DFT results

| crystal | system | method | remark | stable charge state at the VBM of amorphous InGaZnO₄ [e] | equilibrium charge state at E_F = E_C in a-InGaZnO₄ [e] |
|---|---|---|---|---|---|
| V_O defect in the interface region of a-Al₂O₃ on a-InGaZnO₄ | 1.5 Å from interface 1 in a-InGaZnO₄, coordinated by 1 Ga and 2 In | TASK | one site in one model; shallow levels aren't counted; a nearby site is lower; a lower state of another sort isn't counted; the carrier is trapped on other atoms nearby; a lower structure may be missing | 2 | 0.00 |
| V_O defect in the interface region of a-SiO₂ on a-InGaZnO₄ | mixed Ga/In/Zn coordination (1/1/2), 3.3 Å inside a-InGaZnO₄ from interface 1 | HISS | one site in one model; shallow levels aren't counted; includes a wider rearrangement of the stack; a lower structure may be missing | 2 | 0.00 |